Computed values

1. (010)-oriented Fe3PdNi6 surface in No. 11, 8.1 Å film: HSE calculated band gap Eg 0.00 eV
2. (100)-oriented GaAl2BN4 surface in No. 82, 6.3 Å film: mTASK (remark: doubtful: a missing or small moment may come from starting with too little spin, or none) calculated band gap Eg 0.00 eV
3. (100)-oriented Zr2MoGe2 surface in No. 127, 10.2 Å film: optPBE-vdW calculated band gap Eg 0.00 eV
4. Na2TiTeO6 in No. 146: PBE0 calculated band gap Eg 5.21 eV
5. (11-20)-oriented CaAuAs surface in No. 187, 19.5 Å film: HSE calculated band gap Eg 0.00 eV
6. (110)-oriented Ti2WRu surface in No. 123, 6.5 Å film: r²SCAN calculated band gap Eg 0.00 eV
7. Ni4Al in No. 74: HSE calculated band gap Eg 0.00 eV
8. EuTiO3Cl, film, in (100) orientation,, about 9 Å thick, with S for the outermost O: HSE12 calculated band gap Eg 2.60 eV
9. (010)-oriented Ca2PbSnO6 surface in No. 14, 11.6 Å film: HSE calculated band gap Eg 2.38 eV
10. Cs2SnBr3ClI2 in No. 42: HSE calculated band gap Eg 2.07 eV
11. InGaSbAlAs4 in No. 82: LAK calculated band gap Eg 0.00 eV
12. SbSeCl in No. 12, freestanding sheet, 4 layers: mTASK calculated band gap Eg 1.85 eV
13. ZrSnS4 in Pmn21, sheet, 2 layers: HSE calculated band gap Eg 1.15 eV
14. ZrVS4 in No. 7: GGA-PBEsol calculated band gap Eg 0.00 eV
15. (010)-oriented Y6RhZn5 surface in No. 65, 14.8 Å film: HISS calculated band gap Eg 0.00 eV
16. (10-10)-oriented NiAs-type NiPo surface, 10.8 Å film: DFT-LDA calculated band gap Eg 0.00 eV